gaseous RhOBr2, name: dibromooxorhodium by G0W0@ωB97X-D3(BJ)//ωB97X-D3(BJ) (remark: not checked against measurements) → binding energy of occupied level 7 (counted from the highest, with levels of like energy grouped) 11.5 eV, binding energy of occupied level 8 (counted from the highest, with levels of like energy grouped) 11.8 eV, binding energy of occupied level 9 (counted from the highest, with levels of like energy grouped) 12.0 eV, binding energy of occupied level 10 (counted from the highest, with levels of like energy grouped) 12.4 eV, binding energy of occupied level 11 (counted from the highest, with levels of like energy grouped) 12.7 eV, binding energy of occupied level 12 (counted from the highest, with levels of like energy grouped) 12.9 eV
gaseous SiF2(SMe), name: difluoro(methanethiolato)silicon by G0W0@ωB97X-D3(BJ)//ωB97X-D3(BJ) (remark: not checked against measurements) → binding energy of occupied level 7 (counted from the highest, with levels of like energy grouped) 15.4 eV, binding energy of occupied level 8 (counted from the highest, with levels of like energy grouped) 15.6 eV, binding energy of occupied level 9 (counted from the highest, with levels of like energy grouped) 15.7 eV, binding energy of occupied level 10 (counted from the highest, with levels of like energy grouped) 15.7 eV, binding energy of occupied level 11 (counted from the highest, with levels of like energy grouped) 15.9 eV, binding energy of occupied level 12 (counted from the highest, with levels of like energy grouped) 15.9 eV